{"compound": "amorphous In-Ga-Zn-O (In:Ga:Zn = 1:4:1)", "system": "Ga atom (bonded to 4 O at 1.80 to 1.85 Å), defect-free, quenched sample 3", "method": "LAK on r2SCAN geometries", "remark": "such values missed their lab check; a learned potential made the glass", "⁷¹Ga NMR quadrupolar coupling parameter C_Q [MHz]": -9.9}
{"compound": "Br-adsorbed Mo(211) (θ = 8.3 Br/nm², initially adsorbate-free surface)", "system": "0.97 nm² cell", "method": "r2SCAN+rVV10", "remark": "r2SCAN+rVV10's magnetism here may be an artefact", "q_Mo from Bader analysis before modification, averaged over surface Mo that will bond to 2 added Br [e]": -0.16, "mean QTAIM (Bader) atomic charge of surface Mo in the modified surface, 2 added Br attached [e]": 0.28, "mean interatomic distance, prior to modification, along the Mo–Mo back bonds that stay intact, for surface Mo binding 2 added Br [Å]": 2.644, "mean bond distance from surface Mo carrying 2 added Br to its back-bonded Mo neighbors, intact bonds, after modification [Å]": 2.682}
{"compound": "the gas-phase silylation MoCl5 + Si2Cl6 → Mo(SiCl3)Cl4 + SiCl4", "method": "ωB97X-D3(BJ)", "remark": "an atom bridges the metal and another atom in the product", "ΔS of reaction at 1 bar and 298 K [J/(mol K)]": -13.7, "ZPE contribution to the enthalpy of reaction [kJ mol⁻¹]": 1.0}
{"compound": "amorphous In-Ga-Zn-O (In:Ga:Zn = 4:1:1)", "system": "O atom (bonded to 1 In and 2 Zn; 3.02 Å from the defect) at interstitial H (charge +1; as a hydroxyl; nearest metals Ga at 2.3 Å, Ga at 2.6 Å, In at 2.7 Å, Zn at 3.2 Å and In at 3.2 Å)", "method": "DFT (r2SCAN)", "remark": "not checked against measurements; a learned potential made the glass; without the cell's charged background, about 0.2 eV higher per unit of positive charge; with the core hole its sign may differ", "initial-state ΔBE(O 1s) vs. the O mean in the defect-free film [eV]": -0.77, "initial-state ΔBE(O 1s) vs. the same atom without the defect [eV]": -0.03}